crystal & system & theory & remark & density of atomic contacts across the interface between film-side O and electrode-side Rh [per nm²] & shortest O(film)–Rh(electrode) distance [Å] & average O(film)–Rh(electrode) contact distance [Å] & density of atomic contacts across the interface between film-side Zr and electrode-side Rh [per nm²] & shortest Zr(film)–Rh(electrode) distance [Å] & average Zr(film)–Rh(electrode) contact distance [Å] \\
\hline
shorted MIM capacitor with Rh(110) electrodes and a tetragonal (P42/nmc) Hf$_{0.5}$Zr$_{0.5}$O$_{2}$(100) dielectric & 8 cation planes thick, ordered alloy, clamped to the polar phase's lattice, pseudocubic indices, fourfold axis in the plane along the polar phase's long axis, fcc Rh strained to fit the film, abrupt single-domain model, at the wider of its two interfaces & r2SCAN+rVV10 & not checked against measurements; the film didn't stay uniform, so its phase and any polarization are only the starting ones; the film reconstructed here & 7.6 & 1.99 & 2.04 & 8.8 & 2.74 & 3.24 \\